{"formula": "CO2", "sg": "P42/mnm", "case": "at 1 GPa", "xc": "rVV10", "theoretical min. direct gap [eV]": 6.838}
{"formula": "B5P2Bi2Sb", "sg": "R3m", "case": "-3.6% biaxial strain in the (11-20) plane", "xc": "HSE06", "remark": "doubtful: the gap is so narrow that the bands may be crossed or inverted", "theoretical min. direct gap [eV]": 0.851}